Calculated properties

GeO12Si2Sn3 (P2, #3), pressurized to 2.5 GPa | r2SCAN | computed E_g (direct): 2.745 eV
BiGaGeTe4 (P2, #3), constrained to the GeBiSbTe4 lattice | PBE | density of states N(E) averaged over approximately E_F ± 0.4 eV: 0.308 states/eV per atom
NaLiTa2O6 (R3) | PBEsol | lowest optical phonon frequency at Γ (imaginary shown as negative): 113.6 1/cm | relative permittivity ε_r (electronic contribution, averaged over directions): 3.983 | directionally averaged long-wavelength refractive index: 1.996 | double refraction (n_e − n_o): -0.359
C15 Al2Ca | PBEsol (remark: doubtful) | density of states N(E) averaged over approximately E_F ± 0.2 eV: 0.509 states/eV per atom